DFT results

the study of a defect (r²SCAN+rVV10, against HSE06's band edges) run on InSiTe3 (P-31m, #162), hydrogen interstitial defect finished: defect's formation energy in mid-gap, under the growth that favours it = 1.40 eV
the study of a defect (r²SCAN, against HSE06's band edges) run on tetragonal rutile tin dioxide, fluorine interstitial defect finished: defect's formation energy in mid-gap, under the growth that favours it = 3.07 eV, interstitial's formation energy in mid-gap, from its element = 0.65 eV
the study of a defect (r²SCAN, against HSE06's band edges) run on gallium antimonide, cadmium on the gallium site finished: defect's formation energy in mid-gap, under the growth that favours it = 0.23 eV
the study of a defect (r²SCAN, against HSE06's band edges) run on Ag2(ClO4)(SCN) (C2/c, #15), lithium interstitial defect finished: defect's formation energy in mid-gap, under the growth that favours it = 2.33 eV, interstitial's formation energy in mid-gap, from its element = -1.68 eV
the study of a defect (r²SCAN+rVV10, against HSE06's band edges) run on ordered CdTe0.5Se0.5 (P-4m2, #115), germanium on the tellurium site finished: defect's formation energy in mid-gap, under the growth that favours it = 1.96 eV
the study of a defect (r²SCAN, against HSE06's band edges) run on zirconium(IV) nitride (Pnma, #62), bismuth on the zirconium site finished: defect's formation energy in mid-gap, under the growth that favours it = 4.13 eV
the study of a defect (r²SCAN, against HSE06's band edges) run on MoN2 (P-6m2), Cl on N's site finished: defect's formation energy in mid-gap, under the growth that favours it = 6.98 eV
the study of a defect (r²SCAN, against HSE06's band edges, with one trapped carrier's self-interaction removed) run on Sc3Ga5O12 (Ia-3d, #230), calcium on the scandium site finished: defect's formation energy in mid-gap, under the growth that favours it = -0.54 eV, defect's formation energy in mid-gap on its cheapest site, under the growth that favours it = -0.54 eV
the study of a defect (r²SCAN, against HSE06's band edges) run on orthorhombic lead zirconate, bismuth on the zirconium site finished: defect's formation energy in mid-gap, under the growth that favours it = 0.39 eV
the study of a defect (r²SCAN+rVV10, against HSE06's band edges) run on Bi3O2Se3 (I4/mmm), interstitial Fe finished: defect's formation energy in mid-gap, under the growth that favours it = 1.70 eV, interstitial's formation energy in mid-gap, from its element = -0.10 eV
the study of a defect (r²SCAN, against HSE06's band edges) run on SrZn2O3 (Immm, #71), nitrogen interstitial defect finished: defect's formation energy in mid-gap, under the growth that favours it = 4.61 eV, interstitial's formation energy in mid-gap, from its element = 3.58 eV
the study of a defect (r²SCAN, against HSE06's band edges) run on FePS (P21/c, #14), cobalt on the iron site finished: defect's formation energy in mid-gap, under the growth that favours it = 0.05 eV
the study of a defect (r²SCAN, against HSE06's band edges) run on Zn2AlO2N (Cmc21, #36), silver on the aluminum site finished: defect's formation energy in mid-gap, under the growth that favours it = 5.33 eV
the study of a defect (r²SCAN, against HSE06's band edges) run on ZnBeSi2N4 (I-4), interstitial Co finished: defect's formation energy in mid-gap, under the growth that favours it = 3.90 eV, interstitial's formation energy in mid-gap, from its element = 3.90 eV
the study of a defect (r²SCAN, against HSE06's band edges) run on SrMg2O3 (Immm, #71), cadmium interstitial defect finished: defect's formation energy in mid-gap, under the growth that favours it = 5.90 eV, interstitial's formation energy in mid-gap, from its element = 5.90 eV
the study of a defect (r²SCAN, against HSE06's band edges, with one trapped carrier's self-interaction removed) run on tetragonal barium peroxide, hydrogen interstitial defect finished: defect's formation energy in mid-gap, under the growth that favours it = 0.91 eV
the study of a defect (r²SCAN, against HSE06's band edges) run on Ca3GeO (Pnma, #62), chlorine on the oxygen site finished: defect's formation energy in mid-gap, under the growth that favours it = 2.03 eV, defect's formation energy in mid-gap on its cheapest site, under the growth that favours it = 2.03 eV
the study of a defect (r²SCAN+rVV10, against HSE06's band edges) run on AgZnInSe3 (Cm), interstitial F finished: defect's formation energy in mid-gap, under the growth that favours it = 0.43 eV, interstitial's formation energy in mid-gap, from its element = -2.77 eV
the study of a defect (r²SCAN, against HSE06's band edges) run on HfTiO4 (P-1), interstitial Zn finished: defect's formation energy in mid-gap, under the growth that favours it = 0.43 eV, interstitial's formation energy in mid-gap, from its element = 0.43 eV
the study of a defect (r²SCAN, against HSE06's band edges, with one trapped carrier's self-interaction removed) run on calcium thiogallate (P21/c, #14), beryllium on the gallium site finished: defect's formation energy in mid-gap, under the growth that favours it = 0.06 eV
the study of a defect (r²SCAN+rVV10, against HSE06's band edges) run on Ag3SbSe2S2 (C2, #5), nickel interstitial defect finished: defect's formation energy in mid-gap, under the growth that favours it = 1.67 eV, interstitial's formation energy in mid-gap, from its element = 0.51 eV
the study of a defect (r²SCAN, against HSE06's band edges, with one trapped carrier's self-interaction removed) run on forsterite (magnesium orthosilicate) (Pnma, #62), antisite magnesium on the silicon sublattice finished: defect's formation energy in mid-gap, under the growth that favours it = 2.38 eV
the study of a defect (r²SCAN, against HSE06's band edges) run on ordered In0.25Al0.75N (Cm, #8), iron on the indium site finished: defect's formation energy in mid-gap, under the growth that favours it = -0.08 eV
the study of a defect (r²SCAN, against HSE06's band edges) run on gamma-orthorhombic boron, manganese substitutional finished: defect's formation energy in mid-gap, under the growth that favours it = 2.79 eV
the study of a defect (r²SCAN, against HSE06's band edges) run on PbS2 (I4/mcm), interstitial As finished: defect's formation energy in mid-gap, under the growth that favours it = 1.66 eV, interstitial's formation energy in mid-gap, from its element = 1.17 eV
the study of a defect (r²SCAN+rVV10, against HSE06's band edges) run on BiSbTe3 (R3m, #160), carbon interstitial defect finished: defect's formation energy in mid-gap, under the growth that favours it = 4.27 eV, interstitial's formation energy in mid-gap, from its element = 4.27 eV
the study of a defect (r²SCAN, against HSE06's band edges) run on Ag2Ga2Se3S (C2, #5), zinc on the silver site finished: defect's formation energy in mid-gap, under the growth that favours it = 0.42 eV
the study of a defect (r²SCAN+rVV10, against HSE06's band edges) run on Ba7Bi4O (C2/m, #12), magnesium interstitial defect finished: defect's formation energy in mid-gap, under the growth that favours it = 0.34 eV, interstitial's formation energy in mid-gap, from its element = -0.32 eV
the study of a defect (r²SCAN, against HSE06's band edges) run on Cu2Al2TeS3 (C2), interstitial C finished: defect's formation energy in mid-gap, under the growth that favours it = 3.78 eV, interstitial's formation energy in mid-gap, from its element = 3.78 eV
the study of a defect (r²SCAN, against HSE06's band edges) run on CuAu-ordered In0.5Ga0.5P, tin on the phosphorus site finished: defect's formation energy in mid-gap, under the growth that favours it = 1.36 eV
the study of a defect (r²SCAN+rVV10, against HSE06's band edges) run on BaTeS3 (Pnma, #62), aluminum on the tellurium site finished: defect's formation energy in mid-gap, under the growth that favours it = 1.09 eV, defect's formation energy in mid-gap on its cheapest site, under the growth that favours it = 1.09 eV
the study of a defect (r²SCAN, against HSE06's band edges) run on ordered ZnSe0.875S0.125 (F-43m, #216), phosphorus on the selenium site finished: defect's formation energy in mid-gap, under the growth that favours it = 0.45 eV, defect's formation energy in mid-gap on its cheapest site, under the growth that favours it = 0.45 eV